{"formula": "La8GeAs3Se4", "sg": "R-3m", "xc": "r²SCAN+rVV10", "electrons per atom (filled shells, La 5d)": 2.0, "electrons per atom (filled shells, La 4f)": 0.2, "band centre from the Fermi level (filled shells, La 4f) [eV]": -2.24, "electrons per atom (filled shells, Ge 4s)": 1.3, "band centre from the Fermi level (filled shells, Ge 4s) [eV]": -7.70, "electrons per atom (filled shells, Ge 4p)": 3.0}
{"formula": "Br6CeNaRb2", "sg": "P21/c", "xc": "r²SCAN+U", "electrons per atom (filled shells, Rb 4p)": 6.0, "band centre from the valence band top (filled shells, Rb 4p) [eV]": -10.36, "electrons per atom (filled shells, Ce 5d)": 1.6, "electrons per atom (filled shells, Ce 4f)": 1.2, "band centre from the valence band top (filled shells, Ce 4f) [eV]": -0.15, "electrons per atom (filled shells, Br 4p)": 5.6}
{"formula": "CrO6SnZr", "sg": "P42nm", "xc": "r²SCAN+U", "electrons per atom (filled shells, Sn 5p)": 0.9, "band centre from the valence band top (filled shells, Sn 5p) [eV]": -4.25, "electrons per atom (filled shells, O 2p)": 4.9, "band centre from the valence band top (filled shells, O 2p) [eV]": -2.61}
{"formula": "Ge4PdPt3Y2", "sg": "P-4m2", "xc": "r²SCAN", "electrons per atom (filled shells, Y 4d)": 2.0, "band centre from the Fermi level (filled shells, Y 4d) [eV]": -2.70, "electrons per atom (filled shells, Pd 4d)": 9.3, "band centre from the Fermi level (filled shells, Pd 4d) [eV]": -3.64, "electrons per atom (filled shells, Pt 5d)": 8.9, "band centre from the Fermi level (filled shells, Pt 5d) [eV]": -4.25}